[PBEsol+D3(BJ)] Ag1 Li2 Na1 S2 [No. 115] (remark: doubtful: it includes the strain energy of another functional's geometry): mixing energy relative to NaLiS and AgLiS in the F-43m structure = 7.759 meV atom⁻¹
[SCAN] Ag1 Li4 Na3 S4 [No. 215] (remark: doubtful: it includes the strain energy of another functional's geometry): mixing energy relative to NaLiS and AgLiS in the F-43m structure = 4.316 meV atom⁻¹
[HSEsol] NaAg3Li4S4 [P-43m] (remark: doubtful: it includes the strain energy of another functional's geometry): mixing energy relative to NaLiS and AgLiS in the F-43m structure = 1.374 meV atom⁻¹